Calculated properties

r2SCAN meta-GGA predicts that a neutral Fr vacancy in FrAsSe3 [P21] (30-atom cell) has a mean outward shift of the defect site's first shell of neighbours of 0.000 Å and a largest shift of a host atom of 0.219 Å.
GGA-PBEsol predicts that a neutral La-site vacancy (8-fold site) in Ga2AgLa8 [P-1] (cell size N_atoms = 33) has a mean outward shift of the defect site's first shell of neighbours of -0.397 Å and a largest shift of a host atom of 1.320 Å.
r2SCAN meta-GGA gives a neutral Nb antisite on the Mo site (8-fold site) in AlMo4Nb5 [P4/mmm] (cell size N_atoms = 40) a mean outward shift of the defect site's first shell of neighbours of 0.024 Å and a largest shift of a host atom of 0.025 Å.
r2SCAN meta-GGA predicts that a neutral Mg antisite on the Zn site (site 3 of 3) in Zn3HgMgTe5 [Cm] (cell size N_atoms = 30) has a mean outward shift of the defect site's first shell of neighbours of 0.107 Å and a largest shift of a host atom of 0.128 Å.
GGA-PBEsol gives a neutral Y antisite on the Fe site in AlFe3Y2 [P63/mmc] (cell size N_atoms = 36) a mean outward shift of the defect site's first shell of neighbours of 0.143 Å and a largest shift of a host atom of 0.316 Å.
r2SCAN meta-GGA predicts that a neutral Y antisite on the Fe site in In5FeY [P4/mmm] (cell size N_atoms = 28) has a mean outward shift of the defect site's first shell of neighbours of 0.220 Å and a largest shift of a host atom of 0.222 Å.
r2SCAN meta-GGA gives a neutral Ni vacancy (site 3 of 3) in Y4Ni3Bi8 [P-4m2] (30-atom cell) a mean outward shift of the defect site's first shell of neighbours of -0.113 Å and a largest shift of a host atom of 0.116 Å.
r2SCAN meta-GGA gives a neutral Ir-site vacancy in GaZnIr2 [Fm-3m] (cell size N_atoms = 32) a mean outward shift of the defect site's first shell of neighbours of -0.081 Å and a largest shift of a host atom of 0.112 Å.
r2SCAN meta-GGA predicts that a neutral Ge vacancy in BaInAuGe2 [I4mm] (25-atom cell) has a mean outward shift of the defect site's first shell of neighbours of 0.075 Å and a largest shift of a host atom of 0.180 Å.
r2SCAN meta-GGA predicts that a neutral P-site vacancy (site 3 of 3) in AlIn5P3As3 [P1] (cell size N_atoms = 24) has a mean outward shift of the defect site's first shell of neighbours of -0.124 Å and a largest shift of a host atom of 0.616 Å.
r2SCAN meta-GGA gives a neutral Ti antisite on the Cu site in CuTiO3 (copper(II) titanate) [P-1] (cell size N_atoms = 30) a mean outward shift of the defect site's first shell of neighbours of -0.056 Å and a largest shift of a host atom of 0.388 Å.
r2SCAN meta-GGA gives a neutral Zr-site vacancy in Pd3Zr [Pm-3m] (cell size N_atoms = 32) a mean outward shift of the defect site's first shell of neighbours of -0.004 Å and a largest shift of a host atom of 0.004 Å.
r2SCAN meta-GGA predicts that a neutral Ni antisite on the Zr site (11-fold site) in Ni2Pd2TiZr2As4 [P1] (cell size N_atoms = 33) has a mean outward shift of the defect site's first shell of neighbours of -0.032 Å and a largest shift of a host atom of 0.141 Å.
GGA-PBEsol predicts that a neutral Co antisite on the Si site in Co2USi2 [Fmmm] (cell size N_atoms = 30) has a mean outward shift of the defect site's first shell of neighbours of 0.008 Å and a largest shift of a host atom of 0.139 Å.
r2SCAN meta-GGA gives a neutral In-site vacancy (site 4 of 4) in Al4In4P3As5 [Cm] (cell size N_atoms = 32) a mean outward shift of the defect site's first shell of neighbours of -0.117 Å and a largest shift of a host atom of 0.364 Å.
r2SCAN meta-GGA predicts that a neutral Mg-site vacancy in Pd5Mn2Mg [I4/mmm] (cell size N_atoms = 32) has a mean outward shift of the defect site's first shell of neighbours of -0.022 Å and a largest shift of a host atom of 0.049 Å.